Simulation summary

- rock-salt tin monoarsenide(001) surface, 14.3-Å-thick slab: PBEsol mean distance to the nearest neighbour 2.783 Å, distance between the film's outermost nuclei 11.38 Å, shortest distance between two atoms 2.752 Å
- Ti6CN5 [C2/m]: PBEsol formation energy -1.78 eV per atom
- Bi2AsSb3Se4Te5, isolated sheet: HSE06 (remark: doubtful) electron affinity 4.27 eV
- KMgAs(100) surface [P4/nmm], 11.4-Å-thick slab: PET-OMat-S+D3(BJ) (machine-learned potential) surface energy 0.72 J/m²
- Bi4Se3S2Te [Cm]: PBE+D3(BJ) density 7.444 g/cm³, mean distance to the nearest neighbour 2.864 Å, lattice constant a 19.25 Å, lattice constant b 4.136 Å, lattice constant c 7.140 Å, β of the conventional cell 97.08 °
- β-trigermanium tetranitride(0001) surface [P6_3/m], 7.8-Å-thick slab: PBEsol ionization potential 5.78 eV
- Sn3ZnO4 [Pmm2]: HSE06@PBE calculated band gap 1.24 eV
- CsAg3S2(100) surface [C2/m], 21.9-Å-thick slab: PBEsol electron affinity 3.62 eV
- trizinc diphosphide (Zn3P2) [Ia-3], S(P) (site 1 of 2), 1/16 substitution: r2SCAN lattice constant a 11.36 Å, mean distance from the doped site to its 6 nearest neighbours 2.566 Å, change in volume per atom 0.568 %
- TaVO5(100) surface [Pmn2_1], 7.5-Å-thick slab: PBE surface energy 0.38 J/m²
- indium monobismuthide (InBi) [P6_3/mmc], (10-10) facet, 14.4-Å-thick slab: PBEsol density of states within about 0.2 eV of the Fermi level 0.557 states/eV per atom
- BeCd3S2Se2 [P3m1], v(Cd)⁰ (next to 4 Se), periodic cell with 32 atoms: PBEsol (remark: doubtful) net spin moment of the cell 0.237 μB, largest spin moment on one atom 0.096 μB
- CdZnO2 [P3m1], Ag substituting for Cd, 1 in 9: PET-OMat-S (machine-learned potential) substitution energy 2.58 eV
- NaNbS2 [P6_3/mmc]: revPBE calculated widest gap near the Fermi level 0.698 eV, calculated gap between filled and empty levels 0.698 eV
- TiMo3N2(010) surface [Imm2], 8.4-Å-thick slab: r2SCAN work function 3.84 eV
- CaAl2SnO6 [R-3]: PBE calculated band gap 4.06 eV